We ran rVV10 on rhombohedral NbSnPtTe6 [R3] ((0001) in-plane biaxial strain of +2%) and found that its theoretical energy gap is 0.00 eV.